Computed values

Compound & Symmetry & System & measured & Functional & Remark & Result \\
\hline
TiWAl6 & C2/m & - & - & r²SCAN & - & minimum first-shell distance around Ti 2.681 angstrom; maximum first-shell Ti–neighbour separation r$_{max}$ 2.846 angstrom \\
Ga3 Mg2 Ni2 & C2/m, No. 12 & - & - & PET-OMat-S (machine-learned potential) & - & volume per atom 15.7 Å³/atom \\
Ag3 Au1 Hg2 O8 & P$\bar{1}$, No. 2 & - & - & r²SCAN & doubtful & harmonic mean of the directional hole effective masses 3.651 m_e \\
TiMo3As8 & Pm & - & - & GGA-PBEsol & - & volume per atom 16.4 Å³/atom \\
Al1 Cd1 Rh4 Sc2 & P4/mmm, No. 123 & - & - & MACE-MPA-0 (machine-learned potential) & - & lowest Γ-point phonon frequency excluding acoustic modes (imaginary reported as negative) 114.3 cm-1 \\
Pb1 S1 Se1 Sr1 & R3m, No. 160 & - & - & LDA & - & volume per atom 27.3 Å³/atom \\
Ag3 Al4 Cu1 & Pmmm, No. 47 & - & - & GGA-PBEsol & - & volume per atom 15.5 Å³/atom \\
Hf1 O6 Sr1 Te1 & P312, No. 149 & - & - & N12 & - & formation energy from the elements -2.39 eV per atom \\
Ga2 Mg1 Mn1 Ru4 & P4/mmm, No. 123 & P4/mmm ordered phase, 100% dissimilar pairs & - & r²SCAN & - & density of states within about 0.4 eV of the Fermi energy 0.713 states/eV per atom; spin polarization ratio near the Fermi energy 26.43 %; max. atomic spin moment m$_{s}$ 3.047 μ_B \\
C2 Hf3 Sn1 & P6$_{3}$/mmc, No. 194 & - & - & PET-MAD-S 1.6 (machine-learned potential) & - & formation energy from the elements -0.98 eV per atom \\
La1 O1 S2 Sc1 & P4/nmm, No. 129 & at the lattice parameters of LaScOSe$_{2}$ & - & HSE06 & - & calculated minimum direct band gap 1.522 eV; median optical transition energy 6.287 eV \\
α-MnMoO4-type CrVO$_{4}$ & - & external pressure of 3 GPa & CrVO4 (Cmcm) at ambient pressure: ordered moment 2.1 μB (for Cr, 4.2 K) & r²SCAN & - & max. atomic spin moment m$_{s}$ 2.764 μ_B \\
Co3Ag2Cu2 & Cm & at 5 GPa & - & PBEsol+DMFT & - & largest lasting magnetic moment of any d shell in the paramagnetic regime 1.156 μ_B; maximum instantaneous local moment of a d shell 1.677 μ_B; effective mass enhancement 3.102 \\
Cd4 Mg1 Se8 Zn3 & P3m1, No. 156 & at the lattice parameters of MgCd$_{4}$Zn$_{3}$S$_{8}$ & - & CAM-B3LYP & - & calculated minimum direct band gap 4.662 eV \\
GaBP2 & P-4m2 & - & - & optB88-vdW & - & lowest Γ-point phonon frequency excluding acoustic modes (imaginary reported as negative) 165.0 cm-1 \\
Ta1 Te2 & R3m, No. 160 & external pressure of 6 GPa & - & rVV10 & - & single-crystal elastic constant C13 39.43 GPa; single-crystal elastic constant C33 128.4 GPa; single-crystal elastic constant C44 30.76 GPa; VRH Poisson's ratio 0.283 \\
Cu2 Ge1 Te4 Zn1 & I$\bar{4}$2m, No. 121 & - & - & GGA-PBEsol & - & calculated band gap E$_{g}$ 0.00 eV \\
Au1 Cl3 & P2$_{1}$/c, No. 14 & external pressure of 8 GPa & - & rev-vdW-DF2 & - & calculated band gap E$_{g}$ 0.86 eV \\
As1 Hf4 S1 Si2 & P$\bar{6}$m2, No. 187 & - & - & LDA & - & volume per atom 18.1 Å³/atom \\
Co1 Pt2 & I4/mmm, No. 139 & biaxial ε$_{∥}$ = +1%, (001) plane & - & GGA-PBEsol & - & volume per atom 13.8 Å³/atom \\
C$_{3}$H$_{3}$BrO$_{2}$ & Cmc2$_{1}$, No. 36 & external pressure of 4 GPa & - & HSE06+D3 & - & maximum first-shell H–neighbour separation r$_{max}$ 1.096 angstrom; volume strain ε$_{V}$ -16.95 % \\
Cl12 Mo1 Rb2 W1 & R$\bar{3}$m, No. 166 & biaxial ε$_{∥}$ = +3%, (0001) plane & - & PET-OMat-S (machine-learned potential) & - & strain energy E$_{s}$ 1.503 meV per atom; average in-plane normal stress (+ tensile, − compressive) 0.226 GPa \\
Mo5 Nb3 & P4/mmm, No. 123 & - & - & SG4 & - & density of states within about 0.2 eV of the Fermi energy 0.493 states/eV per atom \\
In4Al3PAs6 & R3m & - & - & SevenNet-0 (machine-learned potential) & - & single-crystal elastic constant C44 18.49 GPa; VRH Poisson's ratio 0.322; empirically predicted hardness H$_{V}$ 3.262 GPa; v$_{L}$ (polycrystal) 4.242 km/s; isotropic aggregate V$_{S}$ 2.172 km/s; θ$_{D}$^el 243.2 K \\
Co1 Ta1 & Pnma, No. 62 & - & - & vdW-DF-C09 & doubtful: it includes the strain energy of another functional's geometry & formation energy from the elements -0.26 eV per atom \\
Au1 Pd1 V1 & Pmmm, No. 47 & uniaxial [001] strain of +2%, laterally clamped & - & GGA-PBEsol & - & density of states within about 0.2 eV of the Fermi energy 0.784 states/eV per atom; strain energy E$_{s}$ 5.837 meV per atom; uniaxial tensile stress (negative in compression) 6.130 GPa \\
InAl5Sb6 & Pm & -0.5% biaxial strain in the (001) plane & - & LDA & - & harmonic mean of the directional hole effective masses 0.160 m_e \\
BaAl2ZrO6 & R32 & - & - & WC & - & average electron effective mass 1.01 m_e \\
Co1 Nb2 Ru8 Ta1 & Cm, No. 8 & biaxial ε$_{∥}$ = -0.5%, (001) plane & - & r²SCAN & - & density of states within about 0.4 eV of the Fermi energy 1.077 states/eV per atom; strain energy E$_{s}$ 1.369 meV per atom; average in-plane normal stress (+ tensile, − compressive) -2.966 GPa \\
Pd5 Se1 Y1 & P4/mmm, No. 123 & - & - & HSE06 & - & calculated band gap E$_{g}$ 0.00 eV \\
Ag3 C6 Co1 N6 & P$\bar{3}$1m, No. 162 & - & - & HSE06 & - & calculated band gap E$_{g}$ 4.81 eV \\
Fe4 Ru1 Ti5 & P4/mmm, No. 123 & - & - & HSE06 & - & calculated band gap E$_{g}$ 0.00 eV \\